First-principles data

Task: estimate the DFT-r2SCAN result for Pt<sub>Al</sub> in alpha-alumina (charge -3).
Answer: mean Bader charge on 2 O atoms at 2.0 Å from the defect centre -1.52 e, Bader charge on a single O atom at 2.4 Å from the defect centre -1.62 e, Bader charge on a single Al atom at 2.4 Å from the defect centre 2.49 e, mean Bader charge on 2 O atoms at 2.7 Å from the defect centre -1.66 e, Bader charge on a single Al atom at 2.7 Å from the defect centre 2.51 e and mean Bader charge on 2 Al atoms at 2.8 Å from the defect centre 2.50 e

Task: estimate the r²SCAN on r²SCAN+rVV10 geometries result for an O atom (in HHfI2O; bonded to H and Hf, and to Hf of the surface) of the adsorbed product of the step O-HfI3* + H2O → O-HfI2(OH)* + HI (earlier: HfI4 binds at O-H and loses I as HI) on hydroxyl-covered monoclinic HfO<sub>2</sub>(-111) with OH densities of 2.3 nm⁻² (terminal) and 2.3 nm⁻² (bridging) (coverage 0.76 per nm²) (remark: the product may have lower forms).
Answer: Q<sub>Bader</sub> of O (ground state) -1.28 e, Bader charge on O in the core-hole state, including the charge of the hole -0.82 e and screening electrons gained by the adsorbate with the core hole (Bader count, which overstates charge transfer) 0.22

Task: estimate the DFT-r2SCAN result for F<sub>O</sub> in IGZO (P2/m) (Ga and Zn ordered in rows, charge +1, on the O site with 1 Zn at 1.98 Å and 3 In at 2.15 to 2.17 Å).
Answer: Bader charge on a single O atom at 4.3 Å from the defect centre -1.30 e

Q: What does DFT-r2SCAN give for a nearest-neighbor F<sub>O</sub>–Zr<sub>Si</sub> pair in α-quartz silica (P3<sub>2</sub>21) (charge -1, atom: O with 1 Si at 1.60 Å and 1 Zr at 1.96 Å, 2.0 Å from the defect)?
A: The QTAIM atomic charge of O in the ground state is -1.46 e and the change in O Bader charge relative to the perfect crystal is 0.16 e.

Q: What does DFT-r2SCAN give for Sc<sub>Ga</sub> in beta-gallium oxide (charge 0, on the Ga site with 6 O at 1.94 to 2.07 Å)?
A: The Bader charge on a single O atom at 3.3 Å from the defect centre is -1.30 e, the Bader charge on a single Ga atom at 3.4 Å from the defect centre is 1.91 e, the Bader charge on a single O atom at 3.5 Å from the defect centre is -1.30 e and the Bader charge on a single Ga atom at 4.6 Å from the defect centre is 2.00 e.

Task: estimate the r²SCAN on r²SCAN+rVV10 geometries result for an O atom (bonded to C and Hf) of intact adsorbed Hf(OMe)4 on clean Mo(110) (coverage 0.89 per nm²).
Answer: Q<sub>Bader</sub> of O (ground state) -1.23 e

Q: What does DFT-r2SCAN give for a nearest-neighbor W<sub>Hf</sub>–O<sub>i</sub> pair in HZO (Pc) (polar orthorhombic phase, Hf and Zr in alternate (001) planes, charge 0, on the O site with 2 Hf at 2.04 to 2.13 Å and 1 Zr at 2.17 Å, atom: O with 1 W at 1.84 Å, 1 O at 2.29 Å and 2 Zr at 2.39 to 2.40 Å, part of the defect)?
A: The QTAIM atomic charge of O in the ground state is -1.11 e.

Q: What does DFT-r2SCAN give for Sb<sub>La</sub> in hexagonal lanthanum oxide (P-3m1) (charge -2, on the O site with 4 La at 2.37 to 2.45 Å, atom: O with 1 Sb at 2.17 Å, 5 La at 2.54 to 3.00 Å and 1 O at 2.78 Å, 2.2 Å from the defect)?
A: The QTAIM atomic charge of O in the ground state is -1.37 e and the change in O Bader charge relative to the perfect crystal is 0.07 e.

Q: What does DFT-r2SCAN give for O bound to the N vacancy in ditantalum nitride (P-31m) (the lowest of the inequivalent N sites, O next to 6 Ta)?
A: The net Bader charge of oxygen is -1.42 e and the QTAIM atomic basin volume of O is 8.8 Å³.

Q: What does r²SCAN on r²SCAN+rVV10 geometries give for an O atom (in ClMoO2; bonded to Mo) of reacted MoO2Cl2 (split into ClMoO2 (on Co) and Cl (on Co)) on clean Co(0001) (coverage 1.19 per nm²) (remark: other products may be lower)?
A: The Q<sub>Bader</sub> of O (ground state) is -0.80 e, the Bader charge on O in the core-hole state, including the charge of the hole is -0.59 e and the screening electrons gained by the adsorbate with the core hole (Bader count, which overstates charge transfer) is 0.94.

Q: What does DFT-r2SCAN give for a nearest-neighbor F<sub>O</sub>–Va<sub>O</sub> pair in bixbyite indium oxide (Ia-3) (charge +1)?
A: The Bader charge on a single O atom at 3.4 Å from the defect centre is -1.28 e, the Bader charge on a single In atom at 3.7 Å from the defect centre is 1.95 e, the Bader charge on a single In atom at 3.9 Å from the defect centre is 1.69 e, the Bader charge on a single O atom at 4.0 Å from the defect centre is -1.28 e, the Bader charge on a single O atom at 4.2 Å from the defect centre is -1.27 e and the Bader charge on a single O atom at 4.4 Å from the defect centre is -1.27 e.

Task: estimate the r²SCAN on r²SCAN+rVV10 geometries result for an O atom (in C5MoO5; bonded to C; one of 3 alike) of reacted Mo(CO)6 (split into C5MoO5 (on W) and CO (on W)) on clean W(110) (coverage 0.88 per nm²) (remark: other products may be lower).
Answer: Q<sub>Bader</sub> of O (ground state) -1.15 e, Bader charge on O in the core-hole state, including the charge of the hole -0.73 e, screening electrons gained by the adsorbate with the core hole (Bader count, which overstates charge transfer) 0.91 and full span of initial-state O 1s XPS shifts within the set of like atoms (highest − lowest) 0.32 eV

Task: estimate the r²SCAN on r²SCAN+rVV10 geometries result for a surface O atom (bonded to 2 Ti, and to Mo of the adsorbate; 0.3 Å above the adsorbate-free surface's top heavy atom) beside reacted MoOCl4 (split into Cl3MoO (on O and Ti) and Cl (on Ti)) on clean anatase TiO<sub>2</sub>(101) surface (coverage 0.86 per nm²) (remark: other products may be lower).
Answer: Q<sub>Bader</sub> of O (ground state) -1.01 e and Bader charge on O in the core-hole state, including the charge of the hole -0.69 e

Q: What does DFT-r2SCAN give for a nearest-neighbor C<sub>O</sub>–Va<sub>O</sub> pair in monoclinic zirconia (charge -2, on the O site with 4 Zr at 2.15 to 2.27 Å, atom: O with 3 Zr at 2.00 to 2.18 Å, 2.6 Å from the defect)?
A: The QTAIM atomic charge of O in the ground state is -1.29 e and the change in O Bader charge relative to the perfect crystal is 0.01 e.

Q: What does r²SCAN on r²SCAN+rVV10 geometries give for a surface O atom (bonded to 5 Mg, and to Si of the adsorbate; 0.2 Å above the adsorbate-free surface's top heavy atom) beside intact adsorbed SiF4 on clean (100)-oriented MgO surface (coverage 0.71 per nm²)?
A: The Q<sub>Bader</sub> of O (ground state) is -1.67 e and the Bader charge on O in the core-hole state, including the charge of the hole is -0.95 e.

Task: estimate the DFT-r2SCAN result for one oxygen atom introduced into the amorphous Ti<sub>42</sub>Si<sub>8</sub>N<sub>50</sub> structure (in one cell, at the most stable site, with nearby atoms Si 1.61, Ti 1.87, N 2.56 Å away) (remark: a learned potential made the glass).
Answer: Bader effective charge of O -1.46 e, approximate V̄_O per atom 1.6 Å³ and largest shift in a host atom's position (one silicon atom) 0.25 Å

Task: estimate the r²SCAN on r²SCAN+rVV10 geometries result for an O atom (in CO; bonded to C) of reacted Mo(CO)6 (split into C5MoO5 (on Co and Si) and CO (on Co)) on clean CoSi<sub>2</sub>(111) surface with Si–Co–Si trilayer termination (coverage 0.91 per nm²) (remark: other products may be lower).
Answer: Q<sub>Bader</sub> of O (ground state) -1.14 e, Bader charge on O in the core-hole state, including the charge of the hole -0.72 e and screening electrons gained by the adsorbate with the core hole (Bader count, which overstates charge transfer) 0.98

Task: estimate the r²SCAN on r²SCAN+rVV10 geometries result for a surface O atom (bonded to H and 2 Zn; donating an H bond to O; 0.2 Å above the adsorbate-free surface's top heavy atom) beside reacted EtOH (split into C2H5O (on Zn) and H (on O)) on hydroxylated wurtzite ZnO(0001) (5.6 bridging OH/nm²) (coverage 0.92 per nm²) (remark: the slab has an unscreened polarization field; other products may be lower).
Answer: Q<sub>Bader</sub> of O (ground state) -1.33 e and Bader charge on O in the core-hole state, including the charge of the hole -0.83 e

Task: estimate the DFT-r2SCAN result for O<sub>i</sub> in scandium trialuminide (Pm-3m) (most stable site, O next to 3 Al and 1 Sc).
Answer: net Bader charge of oxygen -1.81 e and QTAIM atomic basin volume of O 12.3 Å³

Task: estimate the DFT-r2SCAN result for O<sub>i</sub> in cubic yttrium oxide (charge 0).
Answer: Bader charge on a single O atom at 2.9 Å from the defect centre -1.46 e, Bader charge on a single O atom at 3.1 Å from the defect centre -1.46 e, Bader charge on a single O atom at 3.3 Å from the defect centre -1.46 e, mean Bader charge on 2 O atoms at 3.4 Å from the defect centre -1.46 e, mean Bader charge on 2 Y atoms at 3.5 Å from the defect centre 2.20 e and Bader charge on a single Y atom at 3.7 Å from the defect centre 2.20 e

Q: What does r²SCAN on r²SCAN+rVV10 geometries give for an O atom (in a molecule with no bond to the surface; bonded to H and C; donating an H bond to O) of intact adsorbed HCOOH on Si(100)-2×1 surface saturated with H–Si–Si–OH dimers, all oriented the same way within a row (coverage 0.85 per nm²) (remark: at best metastable, as a reacted form is lower)?
A: The Q<sub>Bader</sub> of O (ground state) is -1.24 e.